Computed values

When the etch step (*Si)CF3 + HF(g) → *SiF + CHF3(g) (HF breaking the last C-Si back bond; once the site has reacted with 2 F2; C in place of the reacting Si atom) on F/Si(100)-(2×1) with F-Si-Si-F dimers (1.18 nm² surface cell) is calculated with r²SCAN+rVV10 (remark: its k-points omit Γ, so the gap may be too wide), the highest occupied level of the slab (before the step, relative to vacuum) is -6.85 eV and the lowest unoccupied level of the slab (before the step, relative to vacuum) is -5.26 eV.

We ran r²SCAN+rVV10 on the reaction O-AlBr2* + H → O-AlBr* + HBr (ligand's removal by a hydrogen atom; following O-H* + AlBr3 → O-AlBr2* + HBr; the grafted Al is bonded to one O and one OH of the surface) on α-cristobalite SiO₂(101) with a single-silanol surface concentration of 4.9 × 10¹⁴ cm⁻² (1.63 nm² supercell) and found that its highest occupied level of the slab (before the step, relative to vacuum) is -7.83 eV, its lowest unoccupied level of the slab (before the step, relative to vacuum) is -1.95 eV and its change in the cell's outward dipole (at the transition state, from the surface before the step) is 0.11 e Å.

We ran r²SCAN+rVV10 on the reaction SnCl2(g) → SnCl2* (addition to dangling bonds; the Sn atom bridges the two sites) at the two atoms of one dimer (bare Ge and bare Ge) on otherwise hydrogen-terminated Si(001)-2×1 surface (2.36 nm² supercell) (remark: its k-points omit Γ, so the gap may be too wide) and found that its highest occupied level of the slab (before the step, relative to vacuum) is -5.28 eV and its lowest unoccupied level of the slab (before the step, relative to vacuum) is -4.05 eV.

When monolayer MoS₂ with 2.9 × 10¹⁴ cm⁻² of its sulfur atoms replaced by fluorine (1.40 nm² surface cell) is calculated with HSE06//r²SCAN+rVV10, the highest occupied level of the slab (relative to vacuum) is -5.39 eV and the lowest unoccupied level of the slab (relative to vacuum) is -4.48 eV.

We ran r²SCAN+rVV10 on the etch step (*N)SiF3 + HCl(g) → *NH + SiClF3(g) (HCl breaking the last Si-N back bond; once the site has reacted with 2 HF) on a-Si₃N₄ surface at coverages of 4.3 nm⁻² for NH₂ and 4.3 nm⁻² for NH (scission of the 1.67 Å bond at the Si with starting bonds Si-F 1.58, 1.58, 1.58 Å and Si-N 1.67 Å, in-plane cell area 1.16 nm²) (remark: its edge-sharing tetrahedra may be unusually reactive; one patch of a glass that a learned potential made; one site of one small amorphous model; the surface is metastable, as it has a lower form) and found that its highest occupied level of the slab (after the step, with any gaseous product gone, relative to vacuum) is -4.44 eV, its lowest unoccupied level of the slab (after the step, with any gaseous product gone, relative to vacuum) is -0.76 eV and its change in the cell's outward dipole (after the step, with any gaseous product gone, from the surface before the step) is 0.45 e Å.

When a full inhibitor layer of hexamethyldisilazane (bound by SiMe3(NHSiMe3) + H* → SiC3H9* + SiC3H11N) on amorphous HfO₂ surface with an OH density of 6.7 nm⁻² (grafting density 2.5 molecules/nm², 1.19 nm² simulation cell) is calculated with r²SCAN+rVV10 (remark: one patch of a glass that a learned potential made; this layer may not form), the highest occupied level of the slab (relative to vacuum) is -5.53 eV and the lowest unoccupied level of the slab (relative to vacuum) is -1.16 eV.

When initially bare monoclinic ZrO2(-111), after replacing 3.0 O per nm² by 2 Cl each (1.33 nm² cell) is calculated with r²SCAN+rVV10, the highest occupied level of the slab (relative to vacuum) is -7.68 eV and the lowest unoccupied level of the slab (relative to vacuum) is -4.16 eV.

We ran r²SCAN+rVV10 on initially bare Ge(100), with buckled dimers (p(2×2)), after adsorbing 12.5 Br per nm² (1.28 nm² cell) (remark: a rebuilt layer, which a real surface needn't reach; this method missed its lab check on level shifts) and found that its highest occupied level of the slab (relative to vacuum) is -6.39 eV and its lowest unoccupied level of the slab (relative to vacuum) is -5.11 eV.

We ran r²SCAN+rVV10 on an inhibitor layer of butylphosphonic acid (bound by BuPO3H2 + OH* → PC4H10O3* + H2O) on amorphous TiO₂ surface with an OH density of 4.1 nm⁻² (grafting density 0.7 molecules/nm², 1.46 nm² simulation cell) (remark: one patch of a glass that a learned potential made) and found that its highest occupied level of the slab (relative to vacuum) is -7.36 eV and its lowest unoccupied level of the slab (relative to vacuum) is -4.18 eV.